Computed values

1. cubic Cu<sub>2</sub>ScAl in Fm-3m, r2SCAN lattice parameters and atomic positions: HSE06 + Boltzmann transport with a constant mean free path (remark: the same calculation in r2SCAN missed its lab check) apparent carrier conc. n<sub>Hall</sub> at 295 K (from magnitude of avg. R<sub>H</sub>) 2.13 ×10²² cm⁻³, Hall mobility μ<sub>H</sub> at 295 K per nanometer of mean free path 2.20 cm²/Vs
2. Ba3Ge5 in Cmcm, r2SCAN structure, axes b < a < c: HSE06 + Boltzmann transport with a constant mean free path (remark: the same calculation in r2SCAN missed its lab check) apparent carrier conc. n<sub>Hall</sub> at 295 K (from magnitude of avg. R<sub>H</sub>) 3.06 ×10²² cm⁻³, Hall mobility μ<sub>H</sub> at 295 K per nanometer of mean free path 0.557 cm²/Vs
3. tetragonal LaCu<sub>2</sub>Sn<sub>2</sub> in P4/nmm, r2SCAN lattice parameters and atomic positions: LAK + Boltzmann transport with a constant mean free path (remark: the same calculation in r2SCAN missed its lab check) apparent carrier conc. n<sub>Hall</sub> at 295 K (from magnitude of avg. R<sub>H</sub>) 1.55 ×10²² cm⁻³, Hall mobility μ<sub>H</sub> at 295 K per nanometer of mean free path 2.32 cm²/Vs
4. tetragonal SrCu<sub>2</sub>As<sub>2</sub> in I4/mmm, r2SCAN lattice parameters and atomic positions: HSE06 + Boltzmann transport with a constant mean free path (remark: the same calculation in r2SCAN missed its lab check) apparent carrier conc. n<sub>Hall</sub> at 295 K (from magnitude of avg. R<sub>H</sub>) 1.13 ×10²² cm⁻³, Hall mobility μ<sub>H</sub> at 295 K per nanometer of mean free path 2.31 cm²/Vs
5. orthorhombic Y<sub>2</sub>CuGe<sub>6</sub> in Amm2, r2SCAN-optimized geometry with lattice parameters b < a < c: r2SCAN + Boltzmann transport with a constant mean free path (remark: this method missed its lab check) apparent carrier conc. n<sub>Hall</sub> at 295 K (from magnitude of avg. R<sub>H</sub>) 0.756 ×10²² cm⁻³, Hall mobility μ<sub>H</sub> at 295 K per nanometer of mean free path 3.35 cm²/Vs
6. cubic Li<sub>3</sub>Pb in Fm-3m, r2SCAN lattice parameters and atomic positions: r2SCAN + SOC + Boltzmann transport with a constant mean free path (remark: the same calculation in r2SCAN missed its lab check) apparent carrier conc. n<sub>Hall</sub> at 295 K (from magnitude of avg. R<sub>H</sub>) 1.94 ×10²² cm⁻³, Hall mobility μ<sub>H</sub> at 295 K per nanometer of mean free path 2.02 cm²/Vs
7. orthorhombic TiNiSi, r2SCAN-optimized geometry with lattice parameters b < a < c: PBEsol + Boltzmann transport with a constant mean free path (remark: the same calculation in r2SCAN missed its lab check) apparent carrier conc. n<sub>Hall</sub> at 295 K (from magnitude of avg. R<sub>H</sub>) 0.371 ×10²² cm⁻³, Hall mobility μ<sub>H</sub> at 295 K per nanometer of mean free path 1.63 cm²/Vs
8. NiAs-type PtSb in P6<sub>3</sub>/mmc, r2SCAN lattice parameters and atomic positions: r2SCAN + Boltzmann transport with a constant mean free path (remark: this method missed its lab check) apparent carrier conc. n<sub>Hall</sub> at 295 K (from magnitude of avg. R<sub>H</sub>) 4.14 ×10²² cm⁻³, Hall mobility μ<sub>H</sub> at 295 K per nanometer of mean free path 1.39 cm²/Vs
9. orthorhombic La<sub>3</sub>Sn<sub>4</sub> in Cmcm, r2SCAN-relaxed structure, a < b < c: r2SCAN + Boltzmann transport with a constant mean free path (remark: this method missed its lab check) apparent carrier conc. n<sub>Hall</sub> at 295 K (from magnitude of avg. R<sub>H</sub>) 0.630 ×10²² cm⁻³, Hall mobility μ<sub>H</sub> at 295 K per nanometer of mean free path 2.57 cm²/Vs
10. tetragonal CaGaN in P4/nmm, r2SCAN lattice parameters and atomic positions: LAK + Boltzmann transport with a constant mean free path (remark: the same calculation in r2SCAN missed its lab check; so anisotropic that a polycrystal's value can lie far from the mean) apparent carrier conc. n<sub>Hall</sub> at 295 K (from magnitude of avg. R<sub>H</sub>) 1.05 ×10²² cm⁻³, Hall mobility μ<sub>H</sub> at 295 K per nanometer of mean free path 2.40 cm²/Vs
11. hexagonal Zr<sub>5</sub>Sb<sub>3</sub>As in P6<sub>3</sub>/mcm, r2SCAN lattice parameters and atomic positions: LAK + Boltzmann transport with a constant mean free path (remark: the same calculation in r2SCAN missed its lab check) apparent carrier conc. n<sub>Hall</sub> at 295 K (from magnitude of avg. R<sub>H</sub>) 2.25 ×10²² cm⁻³, Hall mobility μ<sub>H</sub> at 295 K per nanometer of mean free path 1.54 cm²/Vs
12. hexagonal SrHg<sub>3</sub> in P6<sub>3</sub>/mmc, r2SCAN lattice parameters and atomic positions: LAK + Boltzmann transport with a constant mean free path (remark: the same calculation in r2SCAN missed its lab check) apparent carrier conc. n<sub>Hall</sub> at 295 K (from magnitude of avg. R<sub>H</sub>) 3.41 ×10²² cm⁻³, Hall mobility μ<sub>H</sub> at 295 K per nanometer of mean free path 1.35 cm²/Vs